{"formula": "Al₂Si₂O₇", "sg": "P2₁/c, No. 14", "xc": "r²SCAN", "formation energy per atom [eV atom⁻¹]": -3.12, "experiment": "Al2Si2O7 (phase not stated): formation enthalpy -767.5 kcal/mol (298 K)"}
{"formula": "Sc3TaN4", "sg": "Pm-3m", "xc": "r²SCAN", "ρph(300 K) along the best-conducting direction (r2SCAN) [micro-ohm cm]": 17.50, "maximum-to-minimum directional resistivity ratio from the r²SCAN functional": 1.00, "electrical resistivity due to phonon scattering at 77 K, calculated with Ziman's formula and the r2SCAN functional [micro-ohm cm]": 1.95, "phonon-limited temperature coefficient of resistivity α (r2SCAN, 300 K) [% per K]": 0.433, "Drude relaxation time at room temperature (r2SCAN) [fs]": 7.1, "intraband plasma energy at the r2SCAN level [eV]": 6.27}
{"formula": "CuTlCs₂GeTe₄", "sg": "P2₁2₁2₁, No. 19", "xc": "r²SCAN", "magnetic moment [μB per atom]": 0.00}
{"formula": "Os₃RuSi₄", "sg": "R3, No. 146", "xc": "r²SCAN", "magnetic moment [μB per atom]": 0.00}
{"formula": "GaZnCsSb₂", "sg": "I-4m2, No. 119", "xc": "HSE06", "magnetic moment [μB per atom]": 0.00}
{"formula": "BiMgSe2", "sg": "R-3m", "xc": "r2SCAN+rVV10", "ρ_calc [g/cm³]": 6.29, "energy relative to competing phases [meV atom⁻¹]": 345, "cohesive energy Ec [eV atom⁻¹]": 3.02, "N(EF) [per eV per atom]": 0.59}
{"formula": "ZnCuS₂", "sg": "P3m1, No. 156", "xc": "r²SCAN", "ρ_calc [g/cm³]": 4.35, "energy relative to competing phases [meV atom⁻¹]": 56, "cohesive energy Ec [eV atom⁻¹]": 3.40, "N(EF) [per eV per atom]": 0.46}
{"formula": "Sr3Ir2O8", "sg": "P21/m", "xc": "HSE06", "calculated band gap [eV]": 2.23}
{"formula": "BaLiTe₂", "sg": "P4/nmm, No. 129", "xc": "r2SCAN+rVV10", "compression modulus [GPa]": 32}
{"formula": "Al₇Fe₃N₁₀", "sg": "R3m, No. 160", "xc": "r²SCAN", "ρ_calc [g/cm³]": 3.89, "energy relative to competing phases [meV atom⁻¹]": 17, "cohesive energy Ec [eV atom⁻¹]": 5.52}
{"formula": "wurtzite GaAs", "sg": "P63mc", "xc": "r²SCAN", "shear modulus of elasticity [GPa]": 47, "Young's modulus [GPa]": 116, "experiment": "GaAs (phase not stated): shear modulus 46.6 GPa (isotropic average); GaAs (zincblende, F-43m): Young's modulus 120 GPa"}
{"formula": "silicon monophosphide", "sg": "P-6c2, No. 188", "xc": "r2SCAN+rVV10", "ρ_calc [g/cm³]": 2.30, "energy relative to competing phases [meV atom⁻¹]": 12, "cohesive energy Ec [eV atom⁻¹]": 4.34, "experiment": "SiP (Cmc21): density 2.4 g/cm³ (powder)"}